Calculated properties

Crystal  Symmetry  Theory  Remark  Energy of mixing from BeS and CuS in the F-43m structure [meV/atom]
Be3CuS4  P-43m  HSE  doubtful: it includes the strain energy of another functional's geometry  88.50
Cu3BeS4  P-43m, cubic  MACE-MPA-0 (machine-learned potential)  -  43.38